Formula & Symmetry & Theory & Remark & Result & experiment \\
\hline
Na6Ag7 & R-3m & r2SCAN+rVV10 & - & net magnetic moment μ 0.0 μB/atom & - \\
NdZn3P3 & P6_3/mmc & DFT-HSE06 & 4f moments left out & net magnetic moment μ 0.0 μB/atom & - \\
TiNb2C2 & C2/c & DFT-r2SCAN & - & ΔEf -0.7 eV atom⁻¹ & - \\
Ca3Ge2O7 & Cmc21 & DFT-r2SCAN & - & κL along the highest-κ direction at 300 K (r2SCAN, BTE) 5.29 W/(m K) & - \\
MgZr5In3(10-10) surface & P6_3/mcm & DFT-r2SCAN & - & specific surface energy 1.4 J/m² & - \\
Nb4AlC3 & P63/mmc & phonons alone in r2SCAN, at 300 K & - & mean free path of conduction electrons at 300 K with the r2SCAN meta-GGA 5.6 nm & - \\
ordered Mg0.2Zn0.8O & Cmc2_1 & r2SCANh & - & mean atomic volume 12 Å3/atom & - \\
La4InSb2(312) surface & I-42d & r2SCAN+rVV10 & - & specific surface energy 1.0 J/m² & - \\
ScAlO3 perovskite & Pnma & DFT-r2SCAN & - & net magnetic moment μ 0.0 μB/atom & - \\
Y3Pd2Si3 & Cmcm & DFT-r2SCAN & - & width of the hyperbolic energy window 0.00 eV; CIELAB chroma C*ab 3; perceptual lightness L* 73; a* 2; b* component in CIE L*a*b* color space 2; lowest principal plasma energy 1.53 eV & - \\
Ti2VMo2 & I4/mmm & DFT-r2SCAN & - & computed electronic band gap 0.0 eV & - \\
wolframite-type GaTaO4(011) surface & - & DFT-r2SCAN & - & specific surface energy 1.2 J/m² & - \\
W(110) surface & Im-3m & DFT-r2SCAN & - & work function 4.9 eV & work function = 5.22 eV (single crystal, (110) face, field emission) \\
Ca3MoO6 & Cmc21 & DFT-r2SCAN & - & theoretical density 3.34 g/cm3; energy above the convex hull of competing phases 131 meV per atom; cohesive energy Ec 5.70 eV atom⁻¹ & - \\
CdCoP2O7 & C2 & DFT-HSE06 & without scattering by spins & aa component of the lattice thermal conductivity tensor at 300 K (phonon Boltzmann equation, DFT-HSE06) 1.86 W/(m K); b-axis lattice thermal conductivity at 300 K (HSE06, phonon BTE) 1.72 W/(m K); HSE06 κph(300 K) along the crystallographic c axis from the Peierls–Boltzmann equation 1.68 W/(m K); orientation-averaged phonon thermal conductivity at 300 K excluding phonon-isotope scattering (BTE with the HSE06 hybrid functional) 1.78 W/(m K); largest principal value of the lattice thermal conductivity tensor at 300 K (HSE06, phonon BTE) 1.93 W/(m K) & - \\
Cu2HgO4 & I4_1/a & Meep, on r2SCAN with the gap of HSE06 & - & wire-grid PER at 365 nm 30.7 dB; TM transmittance of the wire-grid polarizer at 365 nm 64 % & - \\